Simulation summary

| Formula | Space group | Functional | Remark | Mean separation ⟨d⟩ between nickel and its 2 closest neighbors [Å] | Mean separation ⟨d⟩ between iron and its 2 closest neighbors [Å] |
|---|---|---|---|---|---|
| La3FeNiAu2 | Cm | GGA-PBEsol | not the ground state | 2.264 | 2.264 |